DFT results

We ran HSE06 on r2SCAN geometries on a Zn atom (bonded to 4 O; 3.42 Å from the defect) at an O vacancy holding one H (charge +1; as H on metal; the missing O was bonded to 3 In and 1 Ga; nearest metals Ga at 1.9 Å, In at 2.3 Å, In at 2.4 Å, In at 2.5 Å and In at 3.0 Å) in amorphous InGaZnO4 with a low mass density of 5.53 g cm⁻³ (remark: such values missed their lab check; a learned potential made the glass) and found that its ⁶⁷Zn quadrupole coupling C_Q (eQV_zz/h) is 13.1 MHz.